monolayer CuAlP₂Se₆ with a CuInP₂S₆-type structure, saddle point of whole-cell coherent switching, frozen lattice by r²SCAN+rVV10 (remark: not checked against measurements) -> minimum Cu–Se distance for 6-fold coordinated Cu 2.52 Å, maximum Cu-Se distance for Cu with 6 neighbors 2.94 Å, minimum Al–Se distance for 6-fold coordinated Al 2.58 Å, maximum Al-Se distance for Al with 6 neighbors 2.60 Å